Computed values

monoclinic CoFe2B2 [P2/m, monoclinic] | MGGAC | total magnetic moment per atom: 1.4 Bohr magnetons per atom
rhombohedral Zn4Mg3S5Se2 [R3m, rhombohedral] | PBEsol+D3 | electron effective mass m*: 0.19 m0
trigonal ordered LiTaSe0.5S1.5 [P3m1, trigonal] | HSE06 | theoretical band gap E_g: 1.1 eV
monoclinic ordered BeHg0.5Zn0.5Te2 [Cm, monoclinic] | PBEsol | frequency of the lowest Γ-point optical mode (negative values denote imaginary frequencies): 25.81 cm-1
KGaF4 [P4/mmm] | PET-MAD-S 1.6 (machine-learned potential) (remark: without LO-TO splitting) | highest-frequency Γ mode without LO–TO splitting: 585 cm-1
rhombohedral BiCaBaBr [R-3m, rhombohedral] | PBEsol | hole effective mass (harmonic mean over directions): 1.362 m0 | Hill shear modulus: 12.86 GPa | modulus of elasticity (Hill average): 33.59 GPa | elastic modulus C11: 45.29 GPa | elastic modulus C12: 24.84 GPa | elastic modulus C13: 20.87 GPa
CaYIr4 [F-43m], +3% biaxial strain in the (001) plane | PBEsol (remark: without LO-TO splitting) | highest-frequency Γ mode without LO–TO splitting: 231 cm-1
tetragonal Co5Fe4 [I4/mmm, tetragonal] | rVV10 (remark: doubtful: it includes the strain energy of another functional's geometry) | E_f: 0.1 eV/atom
orthorhombic GaTa [Cmmm, orthorhombic] | r2SCAN | average Fermi velocity: 5.922 10⁵ m/s | polarization-averaged intraband plasma energy: 5.380 eV | ⟨ρλ⟩ (orientational average): 12.73 10⁻¹⁶ Ω m²
AgAuCd2Ga2Te6 [P1] | r²SCAN+D4 | ΔH_mix relative to AgCdGaTe3 (Cm) and AuCdGaTe3 (Cm): 0.992 meV/atom
monoclinic AlScCs2Te4 [C2, monoclinic], +1% biaxial strain in the (001) plane | HSE06 | theoretical E_g (direct): 2.918 eV
rhombohedral ZnLaPO [R-3m, rhombohedral] | DD-RSH-CAM | theoretical E_g (direct): 2.254 eV [experimental value: ZnLaPO (P4/nmm): band gap 1.5 eV (approximate)]
orthorhombic Na2RbP [Pmmn, orthorhombic] | PBEsol (remark: without LO-TO splitting) | highest-frequency Γ mode without LO–TO splitting: 225 cm-1
rhombohedral TlNO3 [R3m, rhombohedral] | r2SCAN (remark: doubtful: it relaxed to a cell whose proportions differ from the given one's by over 8%) | frequency of the lowest Γ-point optical mode (negative values denote imaginary frequencies): 78.83 cm-1
cubic Al2Ni [Fm-3m, cubic] | EAM (force field) | frequency of the lowest Γ-point optical mode (negative values denote imaginary frequencies): 226.8 cm-1
MoP [P-6m2], +1.5% biaxial strain in the (0001) plane | r2SCAN | in-plane ρλ product: 12.99 10⁻¹⁶ Ω m² | ρλ figure of merit for c-axis transport: 9.330 10⁻¹⁶ Ω m² | E(ε) − E(0): 7.934 meV/atom | avg. in-plane stress (+ = tension): 5.683 GPa